Formula; Symmetry; Theory; Result
Cu5Pd6Zr; Cmmm, no. 65; r2SCAN; "distance between the nearest palladium and copper atoms 2.59 angstrom; distance between the nearest zirconium and palladium atoms 2.70 angstrom"
turquoise (CuAl6(PO4)4(OH)8·4H2O); -; r2SCAN+U; "distance between the nearest hydrogen and oxygen atoms 0.97 angstrom; distance between the nearest phosphorus and oxygen atoms 1.52 angstrom; distance between the nearest aluminum and oxygen atoms 1.81 angstrom; distance between the nearest copper and oxygen atoms 1.90 angstrom"
Cs2LiVCl6; P-3m1; r2SCAN+U+rVV10; "distance between the nearest vanadium and chlorine atoms 2.40 angstrom; distance between the nearest lithium and chlorine atoms 2.51 angstrom; distance between the nearest cesium and chlorine atoms 3.57 angstrom"
triplite lithium copper fluorosulfate; -; r2SCAN+U; "distance between the nearest sulfur and oxygen atoms 1.45 angstrom; distance between the nearest lithium and fluorine atoms 1.89 angstrom; distance between the nearest copper and fluorine atoms 1.90 angstrom"